Simulation summary

1. Nb cluster with 2 atoms on θ-TaN(0001), the next N sites being fully occupied by NH: PBEsol (remark: an idealized termination; the same calculation in r2SCAN+rVV10 missed its lab check; reactions weren't searched for, so a lower one may exist) energy of the configuration with broken surface bonds relative to the lowest-energy intact one -3.94 eV